* low-cristobalite SiO2(101) (single-silanol coverage: 4.9 nm⁻²), band of the bend of CH bonded to two C and Ru (mixed with the C-C stretch of CH bonded to two C and Ru; the 3rd highest in wavenumber of 5 such; 2 modes per cell) at the reacting site before the step O-Ru(C5H5)* + H2O → O-Ru(OH)* + CpH (earlier: RuCp2 binds at O-H and loses Cp as CpH), supercell cross-section 1.6 nm²: rev-vdW-DF2 (remark: such values missed their lab check in r2SCAN+rVV10) ω_harm (intensity-weighted mean) 1025 cm-1
* OH–Si(111) with one OH on every atop site, band of the Si-O stretch of OH bonded to Si (4 modes per cell) at the reacting site after the step O-H* + SiMe3(NMe2) → O-SiMe3* + HNMe2, supercell cross-section 1.2 nm²: PBEsol (remark: an idealized termination; the product may have lower forms) ω_harm (intensity-weighted mean) 796 cm-1
* β-Si3N4(0001) with 6.0 NH2 and 6.0 NH per nm², band of the bend of NH bonded to two Si (mixed with the antisymmetric Si-N stretch of NH bonded to two Si; the higher in wavenumber of 2 such; 2 modes per cell) at the reacting site after the step N-H* + HfCl4 → N-HfCl3* + HCl, 1.5 nm² cell: PBEsol (remark: such values missed their lab check in r2SCAN+rVV10; the product may have lower forms) ω_harm (intensity-weighted mean) 1113 cm-1
* clean (0001) surface of ruthenium, band of the W-C stretch of C bonded to O and W (2 modes per cell) at the reacting site after the step W(CO)6 → W(CO)5* + CO*, supercell cross-section 1.0 nm²: r2SCAN+rVV10 (remark: such values missed their lab check in r2SCAN+rVV10; the product may have lower forms) ω_harm (intensity-weighted mean) 402 cm-1
* hydroxylated monoclinic HfO2(-111), with 2.3 terminal OH and 2.3 bridging OH per nm², band of the antisymmetric C-H stretch of CH3 bonded to In (4 modes per cell) at the reacting site after the step O-H* + InMe3 → O-InMe2* + CH4, 1.3 nm² cell: rev-vdW-DF2 (remark: such values missed their lab check in r2SCAN+rVV10; the product may have lower forms) ω_harm (intensity-weighted mean) 3030 cm-1